{"compound": "Cd4SSe2Te", "space_group": "Pmm2", "method": "LDA", "directionally averaged hole effective mass (harmonic mean) [mₑ]": 0.113}
{"compound": "MgLaZn", "space_group": "P-62m, #189", "method": "vdW-DF-cx", "volume [Å^3/atom]": 24}
{"compound": "ordered HgBr1.5I0.5", "space_group": "Cm, #8", "method": "BEEF-vdW", "theoretical bandgap energy [eV]": 2.0}
{"compound": "Y4TeSe3At4", "space_group": "Cm, #8", "method": "r2SCAN+D3(BJ)", "remark": "doubtful", "me* [mₑ]": 1.02}
{"compound": "LaCu2Zn2", "space_group": "I4/mmm, #139", "system": "+1% biaxial strain parallel to (110)", "method": "GGA-PBEsol", "minimum optical phonon frequency ω_min at the Γ point (imaginary modes negative) [cm⁻¹]": 88.56}
{"compound": "NaSr2SbO", "space_group": "P4/mmm, #123", "method": "GGA-PBEsol", "formation energy [eV atom⁻¹]": -1.6}
{"compound": "PdNiSn", "space_group": "P42/mmc, #131", "system": "cell parameters taken from CuNiSn", "method": "GGA-PBEsol", "density of electronic states g(E) within roughly 0.2 eV on either side of the Fermi level [states/eV per atom]": 0.526, "maximum local spin moment [Bohr magnetons]": 0.000}
{"compound": "Mo3Cr5", "space_group": "P4/mmm", "method": "PET-OMat-S (machine-learned potential)", "bulk modulus K [GPa]": 228}
{"compound": "BaBi2S4", "space_group": "R-3m, #166", "method": "r2SCAN+rVV10", "minimum optical phonon frequency ω_min at the Γ point (imaginary modes negative) [cm⁻¹]": 26.84}
{"compound": "Hf2N2Se", "space_group": "P63/mmc, #194", "method": "rev-vdW-DF2", "volume [Å^3/atom]": 15}
{"compound": "MgAs2", "space_group": "I4122", "method": "GGA-PBEsol", "bulk modulus K [GPa]": 41}
{"compound": "Mg3STe2", "space_group": "P-3m1", "system": "+2% biaxial strain in the (10-10) plane", "method": "LDA+SOC", "volume [Å^3/atom]": 23}
{"compound": "Tl3Cd2Cl7", "space_group": "I4/mmm", "method": "r2SCAN+rVV10", "volume [Å^3/atom]": 28}
{"compound": "LaV2CoIr", "space_group": "Cmcm, #63", "method": "MACE-MPA-0 (machine-learned potential)", "remark": "doubtful: it relaxed to a cell whose proportions differ from the given one's by over 8%", "bulk modulus K [GPa]": 103}
{"compound": "BaMgO2", "space_group": "P3121, #152", "method": "GGA-PBEsol", "remark": "without LO-TO splitting", "top zone-centre optical mode [cm⁻¹]": 625}
{"compound": "Zn3Be3Se5Te", "space_group": "P3m1, #156", "method": "r2SCAN0", "theoretical bandgap energy [eV]": 3.7}
{"compound": "CsRbK2ZnSb2", "space_group": "R3m, #160", "method": "GGA-PBEsol", "formation energy [eV atom⁻¹]": -0.4}
{"compound": "HfPtNiZn", "space_group": "F-43m", "system": "+2% biaxial strain in the (111) plane, other dimensions held", "method": "MS-B86bl", "density of electronic states g(E) within roughly 0.2 eV on either side of the Fermi level [states/eV per atom]": 0.562, "Fermi velocity averaged over the Fermi surface [10⁵ m/s]": 5.213, "energy relative to the unstrained structure [meV atom⁻¹]": 12.78, "mean in-plane normal stress in the tension-positive convention [GPa]": 6.909}
{"compound": "Sc4CuAg3", "space_group": "Im-3m", "method": "LDA", "density of electronic states g(E) within roughly 0.4 eV on either side of the Fermi level [states/eV per atom]": 0.970, "G_VRH [GPa]": 35.24, "polycrystalline Young's modulus (Hill) [GPa]": 95.06, "mixing energy relative to ScAg and ScCu in the Pm-3m structure [meV atom⁻¹]": 19.57, "isotropic Poisson ratio (VRH)": 0.349, "longitudinal acoustic velocity (polycrystalline average) [km s⁻¹]": 4.811}
{"compound": "Mg2Ge4S3Se3", "space_group": "Cm, #8", "method": "GW (G₀W₀@r2SCAN)", "theoretical direct band gap [eV]": 1.108}
{"compound": "InGa3BSb5", "space_group": "R3m, #160", "method": "HSE03", "density of electronic states g(E) within roughly 0.2 eV on either side of the Fermi level [states/eV per atom]": 0.036}
{"compound": "W4NbC5", "space_group": "Amm2", "method": "r²SCAN", "calculated density [g/cm^3]": 13.88, "mean distance to the closest neighbouring atom [Å]": 2.202, "length of lattice vector a [Å]": 2.841, "b-axis lattice constant [Å]": 14.70, "c [Å]": 5.088, "Nb-site bond length averaged over the 6 nearest neighbours [Å]": 2.255}
{"compound": "RuIrGeSi", "space_group": "Cmmm, #65", "method": "GGA-PBEsol", "density of electronic states g(E) within roughly 0.2 eV on either side of the Fermi level [states/eV per atom]": 0.470}
{"compound": "CaGaN", "space_group": "P4/nmm", "method": "vdW-DF3-opt2", "density of electronic states g(E) within roughly 0.2 eV on either side of the Fermi level [states/eV per atom]": 0.146}
{"compound": "InSbO3", "space_group": "R3m", "system": "at 1.5 GPa", "method": "GGA-PBEsol", "static εr": 10}
{"compound": "ZrCu2Ga", "space_group": "Fm-3m, #225", "method": "PET-OMat-S (machine-learned potential)", "remark": "without LO-TO splitting", "top zone-centre optical mode [cm⁻¹]": 205}
{"compound": "A15 Mo3Ge", "space_group": "Pm-3n", "method": "mBEEF", "volume [Å^3/atom]": 15}
{"compound": "Ba3HfZrTiO9", "space_group": "P3m1, #156", "method": "HSE", "theoretical direct band gap [eV]": 4.364}
{"compound": "WPt2Cu", "space_group": "P4/mmm, #123", "method": "rev-vdW-DF2", "density of electronic states g(E) within roughly 0.2 eV on either side of the Fermi level [states/eV per atom]": 0.469, "Fermi velocity averaged over the Fermi surface [10⁵ m/s]": 5.426, "G_VRH [GPa]": 110.4, "polycrystalline Young's modulus (Hill) [GPa]": 287.2, "C11 [GPa]": 428.1, "C12 [GPa]": 119.1}
{"compound": "Zr3Nb3C4", "space_group": "C2", "method": "r2SCAN+D3(BJ)-ATM", "density of electronic states g(E) within roughly 0.2 eV on either side of the Fermi level [states/eV per atom]": 0.604}
{"compound": "ScIn5N6", "space_group": "P3m1, #156", "method": "r2SCANh", "theoretical direct band gap [eV]": 1.129}
{"compound": "Al7P3As4", "space_group": "R3m, #160", "method": "GGA-PBEsol", "static εr": 11}